Simulation summary

compound	system	method	remark	C_Q(¹⁷O) [MHz]	EFG tensor asymmetry
amorphous InGaZnO4 (cooled at 270 K/ps)	O atom (bonded to 1 In, 1 Ga and 2 Zn; 2.87 Å from the defect) at interstitial H (charge +1; as a hydroxyl; nearest metals Zn at 2.5 Å, Ga at 2.6 Å, In at 2.6 Å, Zn at 2.9 Å and In at 3.1 Å)	r2SCAN	such values missed their lab check; a learned potential made the glass	2.53	0.75